Computed values

the transition state for diffusion of H into the Co/Si-terminated CoSi(100) surface, the most weakly bound atom of an adsorbed layer of 10.3 H atoms/nm² (8 per cell), with the others left on the surface, between its most stable site on the surface and that up to 2.15 Å deep / rev-vdW-DF2 (remark: rough, as the saddle is mainly a motion of other atoms) / lower transverse-mode frequency of hydrogen in the rigid-lattice approximation 1065 cm-1 / H vibrational frequency (higher of two transverse modes, frozen lattice) 1181 cm-1
an extra H atom in amorphous Ta50N32O18, in one cell, at the most stable site, with nearby atoms Ta 1.94, Ta 1.97, O 2.28 Å away / r²SCAN (remark: a learned potential made the glass) / ω_min of the three H vibrational modes in the frozen-host approximation 963 cm-1 / H local vibrational mode (LVM) frequency (middle of three, fixed host) 1175 cm-1 / vibrational frequency ν_max of H (highest of 3 modes, fixed host) 1442 cm-1
transition state for diffusion of H into the Si-terminated tetragonal MoSi2(112) surface, H areal density 1.2 × 10¹⁴ cm⁻², lowest-energy subsurface site no deeper than 2.15 Å ↔ lowest-energy site at 2.15–4.3 Å depth / rev-vdW-DF2 / lower transverse-mode frequency of hydrogen in the rigid-lattice approximation 923 cm-1 / H vibrational frequency (higher of two transverse modes, frozen lattice) 1712 cm-1
H/Rh(110), hydrogen in the energetically favored site, area density 1.6 nm⁻² / rev-vdW-DF2 / H vib. freq. (fixed host, min. of 3 modes) 248 cm-1 / median of the three hydrogen vibration frequencies in the rigid-lattice approximation 1115 cm-1 / vibrational wavenumber of H in the frozen host (highest of its three modes) 1235 cm-1
atomic H on the Si-terminated C54-TiSi2(111) surface, axes a < b < c, 1.5 H atoms/nm², most stable site / rev-vdW-DF2 (remark: the clean surface is partly reconstructed) / H vib. freq. (fixed host, min. of 3 modes) 500 cm-1 / median of the three hydrogen vibration frequencies in the rigid-lattice approximation 995 cm-1 / vibrational wavenumber of H in the frozen host (highest of its three modes) 1400 cm-1
subsurface H_i in PtSi(011) (Si termination), axes b < a < c, 1.3 H atoms/nm², most stable site 2.37 to 4.73 Å deep / rev-vdW-DF2 / H vib. freq. (fixed host, min. of 3 modes) 295 cm-1 / median of the three hydrogen vibration frequencies in the rigid-lattice approximation 479 cm-1 / vibrational wavenumber of H in the frozen host (highest of its three modes) 1524 cm-1
excess hydrogen atom in a-Ni50Zr50, in one cell, at the highest saddle of the easiest endless path, with nearby atoms Ni 1.65, Zr 2.06, Zr 2.08, Zr 2.14 Å away / r²SCAN (remark: a learned potential made the glass; no mode is imaginary here, as the unstable one also moves the host) / ω_min of the three H vibrational modes in the frozen-host approximation 538 cm-1 / H local vibrational mode (LVM) frequency (middle of three, fixed host) 1161 cm-1 / vibrational frequency ν_max of H (highest of 3 modes, fixed host) 1371 cm-1
transition state for H diffusion into Ir(100), 1.7 × 10¹⁴ H atoms/cm², between the preferred adsorption site and the preferred site up to 2.15 Å below the surface / rev-vdW-DF2 (remark: the real surface reconstructs, unlike this one) / lower transverse-mode frequency of hydrogen in the rigid-lattice approximation 1251 cm-1 / H vibrational frequency (higher of two transverse modes, frozen lattice) 1706 cm-1